CoNi3 in Pmmm, (012) surface, ending in CoNi3 over CoNi3
functional: r2SCAN
work function φ: 4.94 eV

c-Si, complex of substitutional Au and substitutional Sb
functional: HSE06
remark: shallow levels aren't counted
maximum stable defect charge q: 1 e
most negative thermodynamically stable charge state: -1 e

barium magnesium arsenide (BaMg<sub>5</sub>As<sub>4</sub>) in P-3m1, Ba-site vacancy, under the most favorable growth conditions for the defect
functional: r²SCAN with HSE06 band edges
formation energy with the Fermi level at midgap: 0.72 eV

Ag<sub>2</sub>SrSiSe<sub>4</sub> in I222, (001)-oriented surface, outermost layer Ag, subsurface 2 Se, from the bulk band edges
functional: r²SCAN+rVV10
ionization potential: 4.43 eV

wurtzite GaN in P6<sub>3</sub>mc, complex of a Cd-for-Ga substitution and a Si-for-Ga substitution
functional: r2SCAN
(+/0) thermodynamic transition level above the valence band edge: -0.12 eV

monoclinic HfO<sub>2</sub>, complex of a Sr-for-Hf substitution and a W-for-Hf substitution
functional: HSE06
(0/−) thermodynamic transition level above the valence band edge: 3.34 eV
(0/−) thermodynamic transition level below the conduction band edge: 2.35 eV
(−/2−) thermodynamic transition level above the valence band edge: 4.00 eV
(−/2−) thermodynamic transition level below the conduction band edge: 1.69 eV
(2−/3−) thermodynamic transition level above the valence band edge: 5.54 eV
(2−/3−) thermodynamic transition level below the conduction band edge: 0.15 eV

yttrium scandium oxide (Y<sub>3</sub>ScO<sub>6</sub>) in Cmc2<sub>1</sub>, Zr-for-Y substitution, 8b position, fractional coordinates 0.2, 0.39, 0.05, optimal growth conditions for forming the defect
functional: r²SCAN with HSE06 band edges
formation energy with the Fermi level at midgap: -1.28 eV

CoRu3 in P-6m2, (0001) surface, ending in Co over Ru and, on the other side, ending in Ru over Ru and Ru
functional: r2SCAN
average surface energy: 2.40 J m⁻²
average of the principal surface stresses (mean of both faces, tension positive): 1.8 N/m